Simulation summary

1. PbBi2O6 (P-31m), on the lattice of CaBi2O6: DFT-r2SCAN ⟨d<sub>NN</sub>⟩ 2.142 Å, average Pb-site bond length (6 nearest neighbors) 2.455 Å
2. Ni<sub>2</sub>Ru<sub>5</sub>Si<sub>2</sub>Ge<sub>2</sub> (P3m1), with the lattice vectors of Co<sub>5</sub>Ni<sub>2</sub>Si<sub>2</sub>Ge<sub>2</sub>: DFT-r2SCAN ⟨d<sub>NN</sub>⟩ 2.345 Å, average Ru-site bond length (first coordination sphere) 2.522 Å
3. Sn5Si3 (P-4m2), +2.25% shear strain between [110] and [001]: DFT-r2SCAN ⟨d<sub>NN</sub>⟩ 2.617 Å, distance from tin to the closest atom in its first coordination shell 2.612 Å, longest Sn bond length in the first coordination shell 2.790 Å
4. LaSF (P4/nmm), +1% biaxial strain in the (001) plane, other dimensions held: DFT-PBEsol ⟨d<sub>NN</sub>⟩ 2.683 Å, distance from lanthanum to the closest atom in its first coordination shell 2.572 Å, longest La bond length in the first coordination shell 2.572 Å
5. W<sub>3</sub>NbS<sub>4</sub>Se<sub>4</sub> (P-6m2), -3% (0001) biaxial strain, out-of-plane dimension fixed: r2SCAN+D3(BJ) ⟨d<sub>NN</sub>⟩ 2.454 Å, distance from niobium to the closest atom in its first coordination shell 2.545 Å, longest Nb bond length in the first coordination shell 2.545 Å
6. ordered Sr<sub>0.5</sub>Ba<sub>0.5</sub>O<sub>2</sub> (C2), with the lattice vectors of SrCaO<sub>4</sub>: DFT-r2SCAN ⟨d<sub>NN</sub>⟩ 1.773 Å, average Ba-site bond length (8 nearest neighbors) 2.624 Å
7. Ge<sub>7</sub>Si<sub>4</sub>C<sub>3</sub> (R3m), +2.4% (0001) biaxial strain, out-of-plane dimension fixed: DFT-r2SCAN ⟨d<sub>NN</sub>⟩ 2.149 Å, distance from silicon to the closest atom in its first coordination shell 1.890 Å, longest Si bond length in the first coordination shell 2.414 Å
8. chalcopyrite zinc tin diarsenide, +1.5% (001) biaxial strain, out-of-plane dimension fixed: DFT-HSE06 ⟨d<sub>NN</sub>⟩ 2.544 Å, distance from arsenic to the closest atom in its first coordination shell 2.513 Å, longest As bond length in the first coordination shell 2.637 Å
9. Pb3GeSe4 (I4/mmm), on the lattice of Pb3SnSe4: DFT-r2SCAN ⟨d<sub>NN</sub>⟩ 3.006 Å, average Ge-site bond length (6 nearest neighbors) 3.013 Å
10. Cu<sub>3</sub>RuNi (Imm2), [010], [100] shear strain component = +3.38%: DFT-r2SCAN ⟨d<sub>NN</sub>⟩ 2.491 Å, distance from copper to the closest atom in its first coordination shell 2.479 Å, longest Cu bond length in the first coordination shell 2.645 Å
11. Sc<sub>2</sub>GeCl<sub>2</sub> (R-3m), with the lattice vectors of Y<sub>2</sub>GeCl<sub>2</sub>: r2SCAN+D3(BJ) ⟨d<sub>NN</sub>⟩ 2.748 Å, average Sc-site bond length (6 nearest neighbors) 2.756 Å
12. hexagonal tungstic oxide (P6/mmm), [1-100], [0001] shear strain component = +1.12%: DFT-HSE06 ⟨d<sub>NN</sub>⟩ 1.896 Å, distance from oxygen to the closest atom in its first coordination shell 1.895 Å, longest O bond length in the first coordination shell 1.898 Å
13. RbCl (rubidium chloride) (Fm-3m), with the lattice vectors of KCl: DFT-PBEsol ⟨d<sub>NN</sub>⟩ 3.124 Å, average Rb-site bond length (6 nearest neighbors) 3.124 Å
14. InAu<sub>2</sub>SeS<sub>2</sub> (Cc), with the lattice vectors of Cu<sub>2</sub>InSeS<sub>2</sub>: DFT-r2SCAN ⟨d<sub>NN</sub>⟩ 2.363 Å, average Au-site bond length (4 nearest neighbors) 2.552 Å
15. HfZnLaAs<sub>3</sub> (P2<sub>1</sub>/m), +2.4% strain along the [001] axis, no transverse cell relaxation: DFT-r2SCAN ⟨d<sub>NN</sub>⟩ 2.659 Å, distance from lanthanum to the closest atom in its first coordination shell 3.034 Å, longest La bond length in the first coordination shell 3.324 Å
16. CdBaO<sub>2</sub> (P4/nmm), with the lattice vectors of BaZnO<sub>2</sub>: DFT-r2SCAN ⟨d<sub>NN</sub>⟩ 2.171 Å, average Cd-site bond length (5 nearest neighbors) 2.138 Å
17. In2S2Se (R-3m), on the lattice of Sb2S2Se: HSE06+D3 ⟨d<sub>NN</sub>⟩ 2.615 Å, average In-site bond length (6 nearest neighbors) 2.736 Å
18. Nb<sub>2</sub>CaS<sub>6</sub> (C2/m), -3% strain along the [100] axis, no transverse cell relaxation: DFT-HSE06 ⟨d<sub>NN</sub>⟩ 2.346 Å, distance from niobium to the closest atom in its first coordination shell 2.240 Å, longest Nb bond length in the first coordination shell 2.753 Å
19. hexagonal close-packed argon: HSE06+D3 (remark: doubtful: two programs disagree under rVV10) ⟨d<sub>NN</sub>⟩ 3.949 Å, lattice parameter a 3.949 Å, c lattice constant 6.455 Å, average Ar-site bond length (12 nearest neighbors) 3.950 Å; vs observed: a = 3.76, c = 6.141 Å (β, hP2, below 83.8 K)
20. Mo<sub>2</sub>C (molybdenum hemicarbide) (Pnma), with the lattice vectors of Nb<sub>2</sub>C: DFT-r2SCAN ⟨d<sub>NN</sub>⟩ 2.150 Å, average Mo-site bond length (3 nearest neighbors) 2.176 Å
21. 6R-tantalum(IV) selenide, +1% (0001) biaxial strain, out-of-plane dimension fixed: r2SCAN+D3(BJ) ⟨d<sub>NN</sub>⟩ 2.598 Å, distance from selenium to the closest atom in its first coordination shell 2.593 Å, longest Se bond length in the first coordination shell 2.604 Å
22. PtHfGe (Pnma), with the lattice vectors of WPtGe: DFT-r2SCAN ⟨d<sub>NN</sub>⟩ 2.502 Å, average Hf-site bond length (13 nearest neighbors) 2.884 Å
23. Cd3Zn5Se4Te4 (R3m), -2.25% uniaxial strain along [0001], other dimensions held: DFT-r2SCAN ⟨d<sub>NN</sub>⟩ 2.552 Å, distance from tellurium to the closest atom in its first coordination shell 2.596 Å, longest Te bond length in the first coordination shell 2.789 Å
24. Zr2VSb (P4/mmm), on the lattice of Zr2NbSb: DFT-r2SCAN ⟨d<sub>NN</sub>⟩ 3.021 Å, average V-site bond length (10 nearest neighbors) 3.036 Å